Computed values

DD-PBE0 on HSE06 geometries gives a V(In) center in monoclinic GaInO4Zn [P2/m] (Ga and Zn ordered in rows, charge -1, spin 1, on the In site with 6 O at a mean 2.19 Å, about C2h symmetry, nucleus: Ga with 5 O at 1.87 to 2.17 Å, 3.7 Å from the atom with the most spin, mean of 4 alike) (remark: this charge is never the stable one) an e²qQ/h for ⁶⁹Ga of 10.4 MHz and a net spin within the atom's Voronoi cell of -0.001 electrons.

DD-PBE0 on HSE06 geometries predicts that N on O's site next to a vacancy of Ga in beta-Ga2O3 [C2/m] (charge -1, spin 1/2, on the Ga site with 4 O at a mean 1.84 Å and the O site with 3 Ga at a mean 1.87 Å, about C1 symmetry, nucleus: Ga with 6 O at 1.93 to 2.05 Å, 2.9 Å from the atom with the most spin) (remark: this charge is never the stable one) has an e²qQ/h for ⁶⁹Ga of -7.29 MHz and a net spin within the atom's Voronoi cell of 0.004 electrons.

r²SCAN on HSE06 geometries predicts that B on Ga's site next to a vacancy of Ga in wurtzite GaN [P63mc] (charge -2, spin 1/2, about C1 symmetry, nucleus: Ga with 4 N at 1.93 to 1.99 Å, 1.99 Å from the atom with the most spin) has an e²qQ/h for ⁶⁹Ga of 16.6 MHz and a net spin within the atom's Voronoi cell of -0.008 electrons.